Simulation summary

r2SCAN+rVV10 with HSE06 band edges predicts that the rhombohedral KErTe2 (10-14)/hexagonal BN (0001) interface (remark: 4f levels left out) has a hole barrier from KErTe2 into BN of 2.37 eV and an electron barrier from BN into KErTe2 of -1.50 eV.
r2SCAN+rVV10 gives trigonal Ge2Sb2Te5 (0001) on tetragonal NaMgAs (001) a separation work of 0.324 J/m2, a shortest interatomic distance across the interface of 3.12 Å and an interfacial dipole of 1.24 eV.